Simulation summary

r2SCAN+rVV10 predicts that a free-standing HfO2 slab (parent phase: tetragonal P42/nmc, orientation: (101), cation layers: 6) (indexed with a = 3.6 Å, b = 3.6 Å, c = 5.2 Å, coverage of 2 H2O per 45 Å² on each surface) (remark: not checked against measurements; sensitive to the arrangement of H) has an average bond length of 3-fold coordinated O at the surface with the lower vacuum level of 2.11 Å, an average Bader charge of 3-fold cation-coordinated oxygen at the lower-vacuum-level surface of -1.32 e, an average bond length of 4-fold coordinated O at the surface with the lower vacuum level of 2.18 Å, an average Bader charge of 4-fold cation-coordinated oxygen at the lower-vacuum-level surface of -1.35 e, an average cation–OH bond length for OH coordinated to 1 cation on the lower-vacuum-level face of 2.04 Å and an average partial charge (Bader) on OH attached to 1 cation on the face where the vacuum level is lower of -0.65 e. r2SCAN+rVV10 predicts that an unsupported (111) nanosheet comprising 2 cationic layers of orthorhombic Pca21-Hf0.5Zr0.5O2 (polarization along the c axis, alternating Hf/Zr layers, coverage of 4 H2O per 45 Å² on each surface) (remark: not checked against measurements) has a mean cation–O bond length for 3-coordinate O on the negatively polarized surface of 2.11 Å, a Bader charge averaged over O atoms bound to 3 cations on the face with negative polarization charge of -1.32 e, a mean cation–O bond length for 4-coordinate O on the negatively polarized surface of 2.19 Å, a Bader charge averaged over O atoms bound to 4 cations on the face with negative polarization charge of -1.34 e, an average cation–OH bond length for 1-fold coordinated OH on the negative polar surface of 2.06 Å and a mean q_Bader of OH bound to 1 cation (P− surface) of -0.66 e. r2SCAN+rVV10 predicts that a freestanding (110)-oriented monoclinic ZrO2 (P21/c) thin film with a thickness of 8 cation layers (H2O adsorbed on both faces, 4 per 39 Å² on each) (remark: not checked against measurements) has a mean surface M–(μ_3-O) bond distance of 2.09 Å, a mean net Bader charge of surface O coordinated to 3 metal atoms of -1.30 e, a mean metal–ligand bond length of surface OH species attached to 1 metal centre of 2.15 Å, an avg. OH Bader charge (at the surface, bound to 1 cation) of -0.70 e, a mean cation–OH bond distance for 2-fold coordinated OH at the surface of 2.18 Å and an average Bader charge on surface OH groups coordinated to 2 metal atoms of -0.70 e.